Computed values

β-Si3N4(0001) with 6.0 NH2/nm² and 6.0 NH/nm², band of the N-H stretch of hydrogen-bonded NH2 bonded to Si (the lower in wavenumber of 2 such; one mode per cell) at the reacting site after the step N-HfCl(NH2)2* + NH3 → N-Hf(NH2)3* + HCl (earlier: HfCl4 binds at N-H and loses Cl as HCl, then NH3 replaces the grafted group's Cl with NH2, releasing HCl (twice)), 1.5 nm² supercell / rev-vdW-DF2 (remark: the product may have lower forms) / avg. bond length (stretching bonds): 1.037 Å